r²SCAN predicts that La$_{2}$MnMoO$_{6}$ (space group P2$_{1}$/c) has a magnetic moment of 0.3 μ_B/atom.
HSE06 predicts that Rb$_{2}$KAlF$_{6}$ (space group Fm$\bar{3}$m) has a magnetic moment of 0.0 μ_B/atom.